Computed values

Formula; Symmetry; Case; Theory; Remark; Result
monoclinic Pt3Si; -; -1.5% biaxial strain in the (001) plane; PBEsol; -; "mean density of states in a window of roughly ±0.2 eV centred on EF 0.219 states/eV per atom; strain energy Es 5.633 meV per atom; direction-averaged in-plane stress σip (positive for tension) -4.030 GPa"
VOH3; Aem2; -; r²SCAN+D3(BJ); -; "mean density of states in a window of roughly ±0.2 eV centred on EF 0.203 states/eV per atom; spin polarization around the Fermi energy 100 %; maximum local spin moment 1.883 μ_B"
BiVO3; Pm-3m, No. 221; -; PBEsol; not the ground state; V/N 12 Å^3/atom
FeMn4; I4/m, No. 87; -; r²SCAN-L; doubtful: it includes the strain energy of another functional's geometry; heat of formation 0.1 eV atom⁻¹
SnCdPb3Te5; R3m, No. 160; R3m order with 7% unlike pairs; PET-MAD-S 1.6 (machine-learned potential); -; energy relative to the R3m ordering with 29% unlike pairs 2.131 meV per atom
BiSnSc4Te2; P2/m, No. 10; -; r2SCAN; -; "ρ_calc 6.073 g cm⁻³; mean nearest-neighbour distance 2.927 Å; unit-cell edge length a 7.262 Å; lattice parameter b 4.185 Å; lattice constant c 7.276 Å; conventional-cell β 109.4 deg"
ordered Sn2.5Ge1.5C; R3m, No. 160; -; PET-OMAD-S (machine-learned potential); -; K0 68 GPa
Ni5Pd2Co5; C2/m, No. 12; -2% biaxial strain in the (010) plane; PET-OMat-S (machine-learned potential); -; V/N 11 Å^3/atom